Simulation summary

When the aqueous cleavage of the Si-N bond of SiH(NH2)2-NHSiH3 (a cluster model of hydrogen-rich nitride or polysilazane) by HF with H3O⁺ (3 further explicit waters, etchant at 1 mol/L, its parts already together, associative path) is calculated with ωB97M-V/C-PCM//B3LYP-D4 (remark: this method missed its lab check; probably overstates the barrier, as another protonated group would leave first; ωB97M-V's Si-N barriers are far below those from measured etch rates), the activation free energy at 25 °C (largest rise from the reactants or any earlier minimum) is 33.5 kJ mol⁻¹ and the log₁₀(k_TST/s⁻¹) per bond (25 °C, [preassociated etchant] = 1 M) is 6.9. When the aqueous etch step in which HF breaks the Si-O bond of the Hf-silicate cluster Si(OH)3-OHf(OH)3 (1 M etchant, 3 more waters treated explicitly, associative channel, distinct from the lowest-lying path found) is calculated with PBE0-D3(BJ)/SMD//B3LYP-D4 (remark: this method missed its lab check; the metal has fewer neighbors than in many solids, so may react far more easily than its film; the metal may hold too few waters; forms with a further bridge, which can be much lower, were left out), the activation free energy at 25 °C (largest rise from the reactants or any earlier minimum) is 70.5 kJ mol⁻¹. When the aqueous cleavage of the Si-Si bond of Si(SiH3)(PH2)(OH)-SiH3 (a cluster model of silicon with phosphorus) by HF2⁻ (1 M etchant, 3 more waters treated explicitly, associative channel, distinct from the lowest-lying path found) is calculated with r2SCAN-D4/SMD//B3LYP-D4 (remark: this method missed its lab check), the activation free energy at 25 °C (largest rise from the reactants or any earlier minimum) is 73.4 kJ mol⁻¹. When aqueous-phase oxidation of the Ge-H bond in the GeH(GeH3)(OH)-H cluster model of Ge by the HO2⁻ anion (stepwise oxidative pathway, 1 M etchant, 3 added explicit waters) is calculated with r2SCAN-D4/SMD//B3LYP-D4 (remark: this method missed its lab check; ωB97M-V's barriers for Ge and SiGe are far above those from measured etch rates), the activation free energy at 25 °C (largest rise from the reactants or any earlier minimum) is 67.9 kJ mol⁻¹ and the log10 of the Eyring rate constant per bond (s⁻¹) at 25 °C and 1 M etchant is 0.9. When aq. HO2⁻ oxidation of SiF3-SnH3 (Si-Sn bond, cluster model for SiGeSn) (stepwise oxidative pathway, 1 M etchant, 3 added explicit waters) is calculated with r2SCAN-D4/SMD//B3LYP-D4 (remark: this method missed its lab check; B3LYP-D4 and ωB97M-V disagree, so the saddle may be misplaced), the maximum Gibbs energy rise from the reactants or any on- or off-path minimum to a later transition state at 25 °C is 41.9 kJ mol⁻¹ and the log10 of the Eyring rate constant per bond (s⁻¹) at 25 °C and 1 M etchant is 5.4. We ran PBE0-D3(BJ)/SMD//B3LYP-D4 on Si-Ge bond oxidation by H2O2 + NH3 in water (SiGe, cluster model SiH2(GeH3)-GeH3) (3 further explicit waters, etchant at 1 mol/L, its parts already together, an alternative to the lowest path found, one-step oxidation) (remark: this method missed its lab check; ωB97M-V's barriers for Ge and SiGe are far above those from measured etch rates) and found that its activation free energy at 25 °C (largest rise from the reactants or any earlier minimum) is 89.5 kJ mol⁻¹. When aqueous Si-O bond rupture in the Si(NH2)(OH)2-OSiH3 cluster model of Si oxynitride with HF and H3O⁺ as co-reactants (explicit solvation by 3 extra waters, 1 molar etchant in preassociated form, associative channel, distinct from the lowest channel identified) is calculated with LC-ωPBE-D3(BJ)/SMD//B3LYP-D4 (remark: this method missed its lab check), the activation free energy at 25 °C (largest rise from the reactants or any earlier minimum) is 61.3 kJ mol⁻¹. When HF-assisted hydrolysis of the Si–F bond in Si(OSiH3)3–F (a cluster model of fluorinated SiO2) in aqueous solution (3 added explicit waters, c(etchant) = 1 mol/L, along the associative path) is calculated with DLPNO-CCSD(T)/CBS//B3LYP-D4 plus ωB97M-V/SMD solvation (remark: this method missed its lab check), the activation free energy at 25 °C (largest rise from the reactants or any earlier minimum) is 98.3 kJ mol⁻¹ and the log10 of the Eyring rate constant per bond (s⁻¹) at 25 °C and 1 M etchant is -4.4. When the aqueous reaction of HF with Hf(OH)3-NH2 (a model cluster for the oxidised surface of hafnium nitride) that breaks the Hf–N bond (1 M etchant, 3 more waters treated explicitly, bond from the metal to the incoming group forms first) is calculated with DLPNO-CCSD(T)/CBS//B3LYP-D4 plus ωB97M-V/SMD solvation (remark: this method missed its lab check; the metal has fewer neighbors than in many solids, so may react far more easily than its film; the metal may hold too few waters; ωB97M-V's barriers on metals are below measured ones), the activation free energy at 25 °C (largest rise from the reactants or any earlier minimum) is 59.7 kJ mol⁻¹ and the log10 of the Eyring rate constant per bond (s⁻¹) at 25 °C and 1 M etchant is 2.3. We ran LC-ωPBE-D3(BJ)/SMD//B3LYP-D4 on the aqueous cleavage of the Si-N bond of Si(NH2)2(OH)-NHSiH3 (a cluster model of silicon nitride) by H2O2 (keeping its O-O bond) (1 M etchant, 3 more waters treated explicitly, associative channel, distinct from the lowest-lying path found) (remark: this method missed its lab check; ωB97M-V's Si-N barriers are far below those from measured etch rates) and found that its activation free energy at 25 °C (largest rise from the reactants or any earlier minimum) is 64.0 kJ mol⁻¹. When the aqueous cleavage of the Si-Si bond of SiH(OH)-SiH2 in the ring SiH(OH)(SiH2)3 (a cluster model of amorphous silicon) by HF (3 added explicit waters, c(etchant) = 1 mol/L, along the associative path) is calculated with PBE0-D3(BJ)/SMD//B3LYP-D4 (remark: this method missed its lab check), the activation free energy at 25 °C (largest rise from the reactants or any earlier minimum) is 54.9 kJ mol⁻¹ and the log10 of the Eyring rate constant per bond (s⁻¹) at 25 °C and 1 M etchant is 3.2. We ran r2SCAN-D4/SMD//B3LYP-D4 on the aqueous Si(GeH3)2F-GeH3 + F⁻ reaction (Si–Ge cleavage, SiGe cluster model) (1 M etchant, 3 more waters treated explicitly, associative channel, distinct from the lowest-lying path found) (remark: this method missed its lab check; rough, as a constrained structure stands in for a saddle; ωB97M-V's barriers for Ge and SiGe are far above those from measured etch rates) and found that its activation free energy at 25 °C (largest rise from the reactants or any earlier minimum) is 49.2 kJ mol⁻¹. We ran DLPNO-CCSD(T)/CBS//B3LYP-D4 plus ωB97M-V/SMD solvation on the aqueous-phase attack of the HF2⁻ ion that cleaves the Si–N bond of Si(OH)3-N(SiH3)2 (a cluster representing silicon nitride) (3 added explicit waters, c(etchant) = 1 mol/L, along the associative path) (remark: this method missed its lab check; ωB97M-V's Si-N barriers are far below those from measured etch rates) and found that its activation free energy at 25 °C (largest rise from the reactants or any earlier minimum) is 75.5 kJ mol⁻¹ and its log10 of the Eyring rate constant per bond (s⁻¹) at 25 °C and 1 M etchant is -0.4. When the aqueous cleavage of the Si-N bond of Si(NH2)2-NH in the ring Si(NH2)2NH(SiH2NH) (a cluster model of silicon nitride) by water (associative mechanism, in pure water, 3 extra water molecules treated explicitly) is calculated with ωB97M-V/SMD//B3LYP-D4 (remark: this method missed its lab check; ωB97M-V's Si-N barriers are far below those from measured etch rates), the activation free energy at 25 °C (largest rise from the reactants or any earlier minimum) is 73.5 kJ mol⁻¹ and the base-10 logarithm of the per-bond Eyring rate (s⁻¹) in neat water at 25 °C is -0.1. When the aqueous cleavage of the Al-O bond of Al(OH)2(H2O)-OSi(OH)3 (a cluster model of a silicate of Al) by water (helped by NH3) (3 further explicit waters, etchant at 1 mol/L, hydrolysis) is calculated with LC-ωPBE-D3(BJ)/SMD//B3LYP-D4 (remark: this method missed its lab check; the metal has fewer neighbors than in many solids, so may react far more easily than its film; the metal may hold too few waters; ωB97M-V's barriers on metals are below measured ones; forms with a further bridge, which can be much lower, were left out), the activation free energy at 25 °C (largest rise from the reactants or any earlier minimum) is 81.4 kJ mol⁻¹ and the log10 of the Eyring rate constant per bond (s⁻¹) at 25 °C and 1 M etchant is -1.5. We ran LC-ωPBE-D3(BJ)/SMD//B3LYP-D4 on the aqueous cleavage of the Ge-H bond of GeH3-H by OH⁻ (3 further explicit waters, etchant at 1 mol/L, associative path) (remark: this method missed its lab check; rough, as its top isn't a saddle; ωB97M-V's barriers for Ge and SiGe are far above those from measured etch rates) and found that its activation free energy at 25 °C (largest rise from the reactants or any earlier minimum) is 124.5 kJ mol⁻¹ and its log10 of the Eyring rate constant per bond (s⁻¹) at 25 °C and 1 M etchant is -9.0. When the acid hydrolysis of the Si–C bond in SiF3-CH(SiH3)2 (a cluster model of SiC or SiCO) by H3O⁺ in aqueous solution (3 added explicit waters, c(etchant) = 1 mol/L, along the associative path) is calculated with PBE0-D3(BJ)/SMD//B3LYP-D4 (remark: this method missed its lab check; probably too high, as the hydronium must stay beside the bond), the activation free energy at 25 °C (largest rise from the reactants or any earlier minimum) is 186.7 kJ mol⁻¹ and the log10 of the Eyring rate constant per bond (s⁻¹) at 25 °C and 1 M etchant is -19.9. We ran r2SCAN-D4/SMD//B3LYP-D4 on the aqueous oxidation of the Ge-Si bond of GeH(SiH3)(OH)-SiH3 (a cluster model of SiGe) by H2O2 (3 further explicit waters, etchant at 1 mol/L, multistep oxidation) (remark: this method missed its lab check; ωB97M-V's barriers for Ge and SiGe are far above those from measured etch rates) and found that its activation free energy at 25 °C (largest rise from the reactants or any earlier minimum) is 69.1 kJ mol⁻¹ and its log10 of the Eyring rate constant per bond (s⁻¹) at 25 °C and 1 M etchant is 0.7. When Si–N bond rupture upon HCl attack on the silicon nitride model compound Si(OH)3-N(SiH3)2 in aqueous media (explicit solvation by 3 extra waters, 1 molar etchant in preassociated form, direct channel, not via an adduct) is calculated with ωB97M-V/SMD//B3LYP-D4 (remark: this method missed its lab check; ωB97M-V's Si-N barriers are far below those from measured etch rates), the activation free energy at 25 °C (largest rise from the reactants or any earlier minimum) is 55.0 kJ mol⁻¹ and the log₁₀(k_TST/s⁻¹) per bond (25 °C, [preassociated etchant] = 1 M) is 3.2. When the aqueous cleavage of the Ge-H bond of GeH(GeH3)2-H (a cluster model of germanium) by water (helped by ethylenediamine) (3 added explicit waters, c(etchant) = 1 mol/L, along the associative path) is calculated with ωB97M-V/C-PCM//B3LYP-D4 (remark: this method missed its lab check; rough, as its top isn't a saddle; ωB97M-V's barriers for Ge and SiGe are far above those from measured etch rates), the activation free energy at 25 °C (largest rise from the reactants or any earlier minimum) is 162.7 kJ mol⁻¹ and the log10 of the Eyring rate constant per bond (s⁻¹) at 25 °C and 1 M etchant is -15.7. When aqueous Si-O scission with HF2⁻ as the etching species (Si(OH)2F-OSiH3 cluster for SiO2) (3 added explicit waters, c(etchant) = 1 mol/L, along the associative path) is calculated with ωB97M-V/C-PCM//B3LYP-D4 (remark: this method missed its lab check), the activation free energy at 25 °C (largest rise from the reactants or any earlier minimum) is 38.3 kJ mol⁻¹ and the log10 of the Eyring rate constant per bond (s⁻¹) at 25 °C and 1 M etchant is 6.1. When the aqueous wet-etch step in which two HF together break the Sn-O bond of the SnO2 model Sn(OH)3-OSn(OH)3 (3 additional H2O treated explicitly, pre-associated etchant at 1 mol dm⁻³, initial addition of the new group to the metal as an alternative to the lowest route found) is calculated with ωB97M-V/SMD//B3LYP-D4 (remark: this method missed its lab check; the metal has fewer neighbors than in many solids, so may react far more easily than its film; the metal may hold too few waters; ωB97M-V's barriers on metals are below measured ones; forms with a further bridge, which can be much lower, were left out), the activation free energy at 25 °C (largest rise from the reactants or any earlier minimum) is 67.8 kJ mol⁻¹. We ran r2SCAN-D4/SMD//B3LYP-D4 on the aqueous cleavage of the Si-F bond of SiF3-F by H3PO4 (3 further explicit waters, etchant at 1 mol/L, an alternative to the lowest path found, associative path) (remark: this method missed its lab check) and found that its activation free energy at 25 °C (largest rise from the reactants or any earlier minimum) is 60.6 kJ mol⁻¹. We ran ωB97M-V/C-PCM//B3LYP-D4 on the aqueous cleavage of the Si-O bond of Si(OH)2-O in the ring Si(OH)2O(SiH2O) (a cluster model of strained SiO2) by HF with H3O⁺ (explicit solvation by 3 extra waters, 1 molar etchant in preassociated form, associative channel, distinct from the lowest channel identified) (remark: this method missed its lab check; a structure keeps a stray imaginary mode) and found that its activation free energy at 25 °C (largest rise from the reactants or any earlier minimum) is 46.9 kJ mol⁻¹. We ran LC-ωPBE-D3(BJ)/SMD//B3LYP-D4 on the aqueous-phase attack of the HF2⁻ ion that cleaves the Si–N bond of Si(NH2)F2-N(SiH3)2 (a cluster representing silicon nitride) (3 added explicit waters, c(etchant) = 1 mol/L, along the associative path) (remark: this method missed its lab check; probably overstates the barrier, as another protonated group would leave first; ωB97M-V's Si-N barriers are far below those from measured etch rates) and found that its maximum Gibbs energy rise from the reactants or any on- or off-path minimum to a later transition state at 25 °C is 65.5 kJ mol⁻¹ and its log10 of the Eyring rate constant per bond (s⁻¹) at 25 °C and 1 M etchant is 1.3. When the aqueous cleavage of the Si-O bond of SiF3-OSO2OH (a cluster model of SiO2 in sulfuric acid) by HF (1 M etchant, 3 more waters treated explicitly, associative channel, distinct from the lowest-lying path found) is calculated with LC-ωPBE-D3(BJ)/SMD//B3LYP-D4 (remark: this method missed its lab check), the activation free energy at 25 °C (largest rise from the reactants or any earlier minimum) is 20.5 kJ mol⁻¹. We ran r2SCAN-D4/SMD//B3LYP-D4 on Ge–Si bond cleavage in Ge(SiH3)2F-SiH3 (a cluster model of SiGe) by HF in aqueous solution (3 added explicit waters, c(etchant) = 1 mol/L, along the associative path) (remark: this method missed its lab check; ωB97M-V's barriers for Ge and SiGe are far above those from measured etch rates) and found that its activation free energy at 25 °C (largest rise from the reactants or any earlier minimum) is 152.6 kJ mol⁻¹ and its log10 of the Eyring rate constant per bond (s⁻¹) at 25 °C and 1 M etchant is -13.9. We ran r2SCAN-D4/SMD//B3LYP-D4 on peracetic acid-mediated oxidation of the Ge–H bond of GeH(SiH3)F-H (a molecular model of SiGe) in water (concerted oxidation pathway, an alternative to the lowest one located, 3 additional explicit waters, etchant concentration 1 mol/L) (remark: this method missed its lab check; ωB97M-V's barriers for Ge and SiGe are far above those from measured etch rates) and found that its activation free energy at 25 °C (largest rise from the reactants or any earlier minimum) is 64.4 kJ mol⁻¹. We ran LC-ωPBE-D3(BJ)/SMD//B3LYP-D4 on Sn-O bond scission in Sn(OH)3-OSi(OH)3 (Sn silicate cluster model) by H2O2 in water without O-O bond cleavage (1 M etchant, 3 more waters treated explicitly, bond from the metal to the incoming group forms first) (remark: this method missed its lab check; the metal has fewer neighbors than in many solids, so may react far more easily than its film; the metal may hold too few waters; ωB97M-V's barriers on metals are below measured ones; forms with a further bridge, which can be much lower, were left out) and found that its activation free energy at 25 °C (largest rise from the reactants or any earlier minimum) is 54.4 kJ mol⁻¹ and its log10 of the Eyring rate constant per bond (s⁻¹) at 25 °C and 1 M etchant is 3.3. When hydrolytic cleavage of the gallium–arsenic bond of the GaAs model compound Ga(OH)2(H2O)-AsH2 facilitated by aqueous NH3 (hydrolytic pathway, 1 M etchant, 3 added explicit waters) is calculated with ωB97M-V/C-PCM//B3LYP-D4 (remark: this method missed its lab check; the metal has fewer neighbors than in many solids, so may react far more easily than its film; the metal may hold too few waters; ωB97M-V's barriers on metals are below measured ones), the maximum Gibbs energy rise from the reactants or any on- or off-path minimum to a later transition state at 25 °C is 109.5 kJ mol⁻¹ and the log10 of the Eyring rate constant per bond (s⁻¹) at 25 °C and 1 M etchant is -6.4. We ran PBE0-D3(BJ)/SMD//B3LYP-D4 on aqueous Si–N hydrolysis of the Si(NHSiH3)(NH2)2-NHSiH3 cluster model of SiN_x with water as the attacking species (associative mechanism, in pure water, 3 extra water molecules treated explicitly) (remark: this method missed its lab check; ωB97M-V's Si-N barriers are far below those from measured etch rates) and found that its activation free energy at 25 °C (largest rise from the reactants or any earlier minimum) is 74.7 kJ mol⁻¹ and its base-10 logarithm of the per-bond Eyring rate (s⁻¹) in neat water at 25 °C is -0.3. We ran LC-ωPBE-D3(BJ)/SMD//B3LYP-D4 on the wet-etch step in which liquid water breaks the Si-C bond of SiF3-CH2CH2SiH3 (cluster model for SiC or SiCO) (associative mechanism, in pure water, 3 extra water molecules treated explicitly) (remark: this method missed its lab check) and found that its activation free energy at 25 °C (largest rise from the reactants or any earlier minimum) is 143.9 kJ mol⁻¹ and its base-10 logarithm of the per-bond Eyring rate (s⁻¹) in neat water at 25 °C is -12.4.